Simulation summary

[G0W0 from r2SCAN] Zr3In (Pm-3m): lifetime of electrons at 2 eV by G0W0 = 3.9 fs, inelastic mean free path of electrons at 2 eV by G0W0 = 1.94 nm, inelastic mean free path of electrons at 5 eV by G0W0 = 0.5 nm, lifetime of holes at 2 eV by G0W0 = 3.4 fs, inelastic mean free path of holes at 2 eV by G0W0 = 0.9 nm
[G0W0 from r2SCAN] RuB2 (ruthenium diboride) (P6/mmm): lifetime of electrons at 2 eV by G0W0 = 3.04 fs, inelastic mean free path of electrons at 2 eV by G0W0 = 1.5 nm, inelastic mean free path of electrons at 5 eV by G0W0 = 1.4 nm, lifetime of holes at 2 eV by G0W0 = 2.0 fs, inelastic mean free path of holes at 2 eV by G0W0 = 1.1 nm
[G0W0 from r2SCAN] Bi2Ir (P21/c): lifetime of electrons at 2 eV by G0W0 = 15.0 fs, inelastic mean free path of electrons at 2 eV by G0W0 = 7.3 nm, inelastic mean free path of electrons at 5 eV by G0W0 = 1.6 nm, lifetime of holes at 2 eV by G0W0 = 14.9 fs, inelastic mean free path of holes at 2 eV by G0W0 = 3.1 nm
[G0W0 from r2SCAN] C2Nb2Zr (Immm): lifetime of electrons at 2 eV by G0W0 = 10.3 fs, inelastic mean free path of electrons at 2 eV by G0W0 = 4.3 nm, inelastic mean free path of electrons at 5 eV by G0W0 = 0.6 nm, lifetime of holes at 2 eV by G0W0 = 6.1 fs, inelastic mean free path of holes at 2 eV by G0W0 = 2.1 nm
[G0W0 from r2SCAN] rock salt lanthanum monotelluride (Fm-3m): lifetime of electrons at 2 eV by G0W0 = 1.7 fs, inelastic mean free path of electrons at 2 eV by G0W0 = 0.3 nm, inelastic mean free path of electrons at 5 eV by G0W0 = 0.7 nm
[G0W0 from r2SCAN] Pt2Sc3 (P4/mbm), start: r²SCAN: lifetime of electrons at 2 eV by G0W0 = 2.71 fs, inelastic mean free path of electrons at 2 eV by G0W0 = 0.6 nm, lifetime of holes at 2 eV by G0W0 = 4.2 fs, inelastic mean free path of holes at 2 eV by G0W0 = 1.8 nm, inelastic mean free path of electrons at 5 eV by G0W0 = 0.3 nm
[G0W0 from r2SCAN] MnP-type iridium monosilicide (Pnma): lifetime of electrons at 2 eV by G0W0 = 8.9 fs, inelastic mean free path of electrons at 2 eV by G0W0 = 4.9 nm, inelastic mean free path of electrons at 5 eV by G0W0 = 2.3 nm, lifetime of holes at 2 eV by G0W0 = 4.3 fs, inelastic mean free path of holes at 2 eV by G0W0 = 1.3 nm
[G0W0 from r2SCAN] C2HfTa3 (P-3m1): lifetime of electrons at 2 eV by G0W0 = 10.1 fs, inelastic mean free path of electrons at 2 eV by G0W0 = 5.2 nm, inelastic mean free path of electrons at 5 eV by G0W0 = 0.68 nm, lifetime of holes at 2 eV by G0W0 = 3.9 fs, inelastic mean free path of holes at 2 eV by G0W0 = 1.1 nm
[G0W0 from r2SCAN] chalcopyrite CuInSe2 (I-42d): lifetime of electrons at 2 eV by G0W0 = 14.5 fs, inelastic mean free path of electrons at 2 eV by G0W0 = 5.1 nm, inelastic mean free path of electrons at 5 eV by G0W0 = 2.1 nm, lifetime of holes at 2 eV by G0W0 = 7.0 fs, inelastic mean free path of holes at 2 eV by G0W0 = 0.44 nm
[G0W0 from r2SCAN] BaSbAs (P21/m): lifetime of electrons at 2 eV by G0W0 = 7.1 fs, inelastic mean free path of electrons at 2 eV by G0W0 = 5.1 nm, inelastic mean free path of electrons at 5 eV by G0W0 = 1.3 nm, lifetime of holes at 2 eV by G0W0 = 2.8 fs, inelastic mean free path of holes at 2 eV by G0W0 = 1.3 nm
[G0W0 from r2SCAN] CGaHf2 (P63/mmc): lifetime of electrons at 2 eV by G0W0 = 9.1 fs, inelastic mean free path of electrons at 2 eV by G0W0 = 5.9 nm, inelastic mean free path of electrons at 5 eV by G0W0 = 1.0 nm, lifetime of holes at 2 eV by G0W0 = 5.5 fs, inelastic mean free path of holes at 2 eV by G0W0 = 2.08 nm
[G0W0 from r2SCAN] Ba3Ag2 (I4/mmm): lifetime of electrons at 2 eV by G0W0 = 2.8 fs, inelastic mean free path of electrons at 2 eV by G0W0 = 0.8 nm, inelastic mean free path of electrons at 5 eV by G0W0 = 0.5 nm, lifetime of holes at 2 eV by G0W0 = 4.1 fs, inelastic mean free path of holes at 2 eV by G0W0 = 0.9 nm
[G0W0 from r2SCAN] CaNi2Si (P63/mmc): lifetime of electrons at 2 eV by G0W0 = 5.6 fs, inelastic mean free path of electrons at 2 eV by G0W0 = 3.2 nm, inelastic mean free path of electrons at 5 eV by G0W0 = 0.6 nm, lifetime of holes at 2 eV by G0W0 = 3.0 fs, inelastic mean free path of holes at 2 eV by G0W0 = 0.3 nm
[G0W0 from r2SCAN] GaRhSc2 (P4/mmm): lifetime of electrons at 2 eV by G0W0 = 6.4 fs, inelastic mean free path of electrons at 2 eV by G0W0 = 1.52 nm, inelastic mean free path of electrons at 5 eV by G0W0 = 0.5 nm, lifetime of holes at 2 eV by G0W0 = 7.0 fs, inelastic mean free path of holes at 2 eV by G0W0 = 2.9 nm
[G0W0 from r2SCAN] Ti3MoC4 (R-3m): lifetime of electrons at 2 eV by G0W0 = 8.3 fs, inelastic mean free path of electrons at 2 eV by G0W0 = 2.2 nm, inelastic mean free path of electrons at 5 eV by G0W0 = 1.6 nm, lifetime of holes at 2 eV by G0W0 = 14.4 fs, inelastic mean free path of holes at 2 eV by G0W0 = 7.5 nm
[G0W0 from r2SCAN] Co2Ga3Y (Cmcm): lifetime of electrons at 2 eV by G0W0 = 5.2 fs, inelastic mean free path of electrons at 2 eV by G0W0 = 1.82 nm, inelastic mean free path of electrons at 5 eV by G0W0 = 0.7 nm, lifetime of holes at 2 eV by G0W0 = 3.0 fs, inelastic mean free path of holes at 2 eV by G0W0 = 0.3 nm
[G0W0 from r2SCAN] Au4CaMg2 (I4/mmm): lifetime of electrons at 2 eV by G0W0 = 7.9 fs, inelastic mean free path of electrons at 2 eV by G0W0 = 6.1 nm, inelastic mean free path of electrons at 5 eV by G0W0 = 1.1 nm, lifetime of holes at 2 eV by G0W0 = 9.4 fs, inelastic mean free path of holes at 2 eV by G0W0 = 7.6 nm
[G0W0 from r2SCAN] Nb2O6Y (C2/m): lifetime of electrons at 2 eV by G0W0 = 0.57 fs, inelastic mean free path of electrons at 2 eV by G0W0 = 0.1 nm, inelastic mean free path of electrons at 5 eV by G0W0 = 0.3 nm
[G0W0 from r2SCAN] HfZr3N4 (Pm-3m): lifetime of electrons at 2 eV by G0W0 = 7.0 fs, inelastic mean free path of electrons at 2 eV by G0W0 = 5.9 nm, inelastic mean free path of electrons at 5 eV by G0W0 = 1.4 nm, lifetime of holes at 2 eV by G0W0 = 6.5 fs, inelastic mean free path of holes at 2 eV by G0W0 = 6.15 nm
[G0W0 from r2SCAN] In4Se (I4/m): lifetime of electrons at 2 eV by G0W0 = 9.2 fs, inelastic mean free path of electrons at 2 eV by G0W0 = 8.5 nm, inelastic mean free path of electrons at 5 eV by G0W0 = 1.8 nm, lifetime of holes at 2 eV by G0W0 = 13.4 fs, inelastic mean free path of holes at 2 eV by G0W0 = 8.7 nm
[G0W0 from r2SCAN] Bi2CdSr (I4/mmm): lifetime of electrons at 2 eV by G0W0 = 28.3 fs, inelastic mean free path of electrons at 2 eV by G0W0 = 11.4 nm, inelastic mean free path of electrons at 5 eV by G0W0 = 1.7 nm, lifetime of holes at 2 eV by G0W0 = 8.4 fs, inelastic mean free path of holes at 2 eV by G0W0 = 4.6 nm
[G0W0 from r2SCAN] Ca3Pd (Pnma): lifetime of electrons at 2 eV by G0W0 = 3.6 fs, inelastic mean free path of electrons at 2 eV by G0W0 = 0.6 nm, inelastic mean free path of electrons at 5 eV by G0W0 = 0.1 nm, lifetime of holes at 2 eV by G0W0 = 3.0 fs, inelastic mean free path of holes at 2 eV by G0W0 = 1.1 nm
[G0W0 from r2SCAN] Mg2PtSi2 (C2/m): lifetime of electrons at 2 eV by G0W0 = 11.9 fs, inelastic mean free path of electrons at 2 eV by G0W0 = 6.7 nm, inelastic mean free path of electrons at 5 eV by G0W0 = 1.6 nm, lifetime of holes at 2 eV by G0W0 = 7.4 fs, inelastic mean free path of holes at 2 eV by G0W0 = 4.3 nm
[G0W0 from r2SCAN] OsAl3 (P63/mmc): lifetime of electrons at 2 eV by G0W0 = 11.0 fs, inelastic mean free path of electrons at 2 eV by G0W0 = 5.7 nm, inelastic mean free path of electrons at 5 eV by G0W0 = 1.7 nm, lifetime of holes at 2 eV by G0W0 = 5.7 fs, inelastic mean free path of holes at 2 eV by G0W0 = 2.0 nm
[G0W0 from r2SCAN] Hf4AlC3 (P63/mmc): lifetime of electrons at 2 eV by G0W0 = 11.4 fs, inelastic mean free path of electrons at 2 eV by G0W0 = 5.3 nm, inelastic mean free path of electrons at 5 eV by G0W0 = 1.3 nm, lifetime of holes at 2 eV by G0W0 = 12.9 fs, inelastic mean free path of holes at 2 eV by G0W0 = 5.2 nm
[G0W0 from r2SCAN] Sb2Si2Y5 (Cmce): lifetime of electrons at 2 eV by G0W0 = 4.3 fs, inelastic mean free path of electrons at 2 eV by G0W0 = 1.3 nm, inelastic mean free path of electrons at 5 eV by G0W0 = 0.3 nm, lifetime of holes at 2 eV by G0W0 = 7.2 fs, inelastic mean free path of holes at 2 eV by G0W0 = 1.1 nm
[G0W0 from r2SCAN] B4Hf3 (Immm): lifetime of electrons at 2 eV by G0W0 = 10.8 fs, inelastic mean free path of electrons at 2 eV by G0W0 = 7.6 nm, inelastic mean free path of electrons at 5 eV by G0W0 = 1.87 nm, lifetime of holes at 2 eV by G0W0 = 7.9 fs, inelastic mean free path of holes at 2 eV by G0W0 = 2.3 nm
[G0W0 from r2SCAN] PdTe2 (palladium ditelluride) (P-3m1): lifetime of electrons at 2 eV by G0W0 = 4.1 fs, inelastic mean free path of electrons at 2 eV by G0W0 = 2.7 nm, inelastic mean free path of electrons at 5 eV by G0W0 = 2.5 nm, lifetime of holes at 2 eV by G0W0 = 8.6 fs, inelastic mean free path of holes at 2 eV by G0W0 = 5.7 nm
[G0W0 from r2SCAN] C4TaTi3 (Cmmm): lifetime of electrons at 2 eV by G0W0 = 10.5 fs, inelastic mean free path of electrons at 2 eV by G0W0 = 4.5 nm, inelastic mean free path of electrons at 5 eV by G0W0 = 1.2 nm, lifetime of holes at 2 eV by G0W0 = 15.4 fs, inelastic mean free path of holes at 2 eV by G0W0 = 11.0 nm
[G0W0 from r2SCAN] Ti4Ta3Ni (Im-3m): lifetime of electrons at 2 eV by G0W0 = 3.8 fs, inelastic mean free path of electrons at 2 eV by G0W0 = 1.1 nm, inelastic mean free path of electrons at 5 eV by G0W0 = 0.4 nm, lifetime of holes at 2 eV by G0W0 = 3.9 fs, inelastic mean free path of holes at 2 eV by G0W0 = 0.7 nm
[G0W0 from r2SCAN] BaCuGe (P-6m2): lifetime of electrons at 2 eV by G0W0 = 6.2 fs, inelastic mean free path of electrons at 2 eV by G0W0 = 3.7 nm, inelastic mean free path of electrons at 5 eV by G0W0 = 1.2 nm, lifetime of holes at 2 eV by G0W0 = 4.2 fs, inelastic mean free path of holes at 2 eV by G0W0 = 1.8 nm
[G0W0 from r2SCAN] Ti2As3Se (P4mm): lifetime of electrons at 2 eV by G0W0 = 3.5 fs, inelastic mean free path of electrons at 2 eV by G0W0 = 1.1 nm, inelastic mean free path of electrons at 5 eV by G0W0 = 1.6 nm, lifetime of holes at 2 eV by G0W0 = 11.7 fs, inelastic mean free path of holes at 2 eV by G0W0 = 3.9 nm